r²SCAN gives half-Heusler NbFeSb a volume of 17.3 Å³ per atom.